{"formula": "CaFe4B4", "sg": "P42/n", "xc": "r2SCAN, with independent particles", "film extinction coefficient at 365 nm": 2.53, "thin-film refractive index (n) at λ = 365 nm": 2.57}
{"formula": "Sc6As5Te", "sg": "C2/m", "xc": "r2SCAN, with independent particles", "film extinction coefficient at 365 nm": 2.09, "thin-film refractive index (n) at λ = 365 nm": 2.97}
{"formula": "La5AlTe4", "sg": "I4/m", "xc": "r2SCAN, with independent particles", "film extinction coefficient at 365 nm": 1.07, "thin-film refractive index (n) at λ = 365 nm": 2.73}
{"formula": "HgTiS2", "sg": "R-3m", "xc": "r2SCAN+rVV10, with independent particles", "film extinction coefficient at 365 nm": 1.05, "thin-film refractive index (n) at λ = 365 nm": 2.20}